Simulation summary

r2SCAN run on rock salt NaCl finished: computed minimum direct band gap = 6.03 eV; vs lab value: band gap 9.0 eV (approximate, optical absorption)